Calculated properties

At the PET-OMat-S (machine-learned potential) level, Au₂InBi₂ (space group P6₃/mmc) (at 6 GPa) shows a volume per atom of 25.0 A^3/atom.
According to PET-OMat-S (machine-learned potential), YAgCuIn (space group F-43m) has a formation energy of -0.33 eV/atom.
According to MACE-MPA-0 (machine-learned potential), TiCo₅ (space group F4̄3m) (+1.5% biaxial strain in the (001) plane) has a volume per atom of 12.1 A^3/atom.
According to rVV10, C₁₀H₁₂N₂O₈S₂ (space group P1̄) (at 1 GPa) (remark: without LO-TO splitting) has a highest optical phonon frequency at Γ of 3193 cm-1.